* lithium indium ditelluride (space group P-3m1), uniaxial strain ε = -1.5% along [11-20]: hybrid DFT (HSE06) calculated smallest direct gap 1.475 eV, energy relative to the unstrained cell 1.073 meV/atom, uniaxial stress, positive in tension -0.871 GPa [expt.: unstrained LiInTe2 (tetragonal, I-42d): band gap = 1.5 eV (direct)]
* ScAlCO (space group P63mc), uniaxial strain ε = -0.8% along [1-100]: hybrid DFT (HSE06) calculated smallest direct gap 3.453 eV